We ran binary-encounter-Bethe (BEB) theory on G0W0 levels//ωB97X-D3(BJ) on gaseous Mg(OH)(OMe) (name: hydroxo(methoxo)magnesium) (remark: not checked against measurements) and found that its electron-impact total ionization cross section (TICS) at 10 eV is 0.00896 Å², its electron-impact total ionization cross section (TICS) at 12 eV is 0.538 Å², its electron-impact total ionization cross section (TICS) at 15 eV is 1.56 Å², its electron-impact total ionization cross section (TICS) at 20 eV is 3.71 Å², its electron-impact total ionization cross section (TICS) at 30 eV is 6.65 Å² and its electron-impact total ionization cross section (TICS) at 50 eV is 9.18 Å². When the aqueous-phase reaction of H3PO4, aided by H3O⁺, with the silicon nitride model compound Si(NH2)2(OH)-NH2 to break the Si–N bond (3 further explicit waters, etchant at 1 mol/L, its parts already together, associative path) is calculated with ωB97M-V/C-PCM//B3LYP-D4 (remark: this method missed its lab check; ωB97M-V's Si-N barriers are far below those from measured etch rates), the Gibbs free energy of activation ΔG‡ at 25 °C for the greatest climb from the reactants or any previously reached minimum is 42.4 kJ mol⁻¹ and the per-bond log10 TST rate (rate in s⁻¹) for 1 M preassociated etchant at T = 25 °C is 5.4. When gaseous MoCl4(OtBu) (name: (tert-butoxo)tetrachloromolybdenum) is calculated with G0W0@ωB97X-D3(BJ)//ωB97X-D3(BJ) (remark: not checked against measurements), the IE of occupied level 1, numbered from the top with degenerate levels merged is 9.0 eV, the IE of occupied level 2, numbered from the top with degenerate levels merged is 10.1 eV, the IE of occupied level 3, numbered from the top with degenerate levels merged is 10.3 eV, the IE of occupied level 4, numbered from the top with degenerate levels merged is 10.9 eV, the IE of occupied level 5, numbered from the top with degenerate levels merged is 11.1 eV and the IE of occupied level 6, numbered from the top with degenerate levels merged is 11.2 eV. We ran rev-vdW-DF2 on the ZrCl4 + bare WC(0001) (W-terminated) system (coverage 1.14 per nm², reacted: split into ZrCl2 (on W) and 2 × Cl (on W), 2 Zr-Cl bonds opened) (remark: the same calculation in r2SCAN+rVV10 missed its lab check; other products may be lower) and found that its E_ads for reactive adsorption from the gas phase (negative if exothermic) is -3.22 eV. When an Ir atom dissolved interstitially in amorphous In2O3 (charge -1, Fermi level at mid-gap, mean over cells' lowest sites) is calculated with r2SCAN+rVV10 on r2SCAN geometries (remark: not checked against measurements; a learned potential made the glass), the solution energy with bulk iridium as the reference state is 2.26 eV and the solution energy relative to a free iridium atom is -5.31 eV. When the second intermediate in the aqueous cleavage of the Si-N bond of Si(NHSiH3)F2-NHSiH3 (a cluster model of silicon nitride) by HF with HCl (3 further explicit waters, etchant at 1 mol/L, its parts already together, associative path; at this point: adduct) is calculated with ωB97M-V/SMD//B3LYP-D4, the WBI(Si–N_leaving) is 0.83, the IAO partial charge of the central Si is 1.94 e and the charge of the departing N atom in the intrinsic atomic orbital basis is -1.18 e. We ran optB88-vdW//rev-vdW-DF2 on the elementary step Si3H8(ads) + I(ads) → SiH3SiH2SiH2(ads) + HI(ads) on Si-terminated TaSi2(10-12) at a precoverage of 6.5 I nm⁻² (1.53 nm² cell) (remark: the same calculation in rev-vdW-DF2 missed its lab check on clean surfaces' barriers; the surface itself rearranges; an adsorbed state may be short-lived; the barrier may be too high, as the path starts above the reactants' lowest state; the layer rearranges into a higher form than its reference, and a lower one may exist; the search may have missed a lower arrangement of the layer; a lower path, on which other bonds change too, may exist) and found that its E_TS − E(separately adsorbed products) is 1.54 eV. We ran HSE06 on r2SCAN+rVV10 geometries on a parallel bilayer of CdCl2 on ZrSe2 in AbC BcA stacking (sites lettered from the bottom, anions in capitals, strained to a common lattice) (remark: not checked against measurements) and found that its valence band maximum at the Γ point with respect to the top-surface vacuum level is -6.185 eV, its share of the VBM partial charge density in layer 1 from the bottom is 100 %, its share of the VBM partial charge density in layer 2 from the bottom is 0.00 %, its M-valley conduction band edge E_c relative to the vacuum level on the upper side is -4.967 eV, its proportion of the conduction-band-edge state localised in layer 1 from the bottom is 100 % and its proportion of the conduction-band-edge state localised in layer 2 from the bottom is 0.00 %.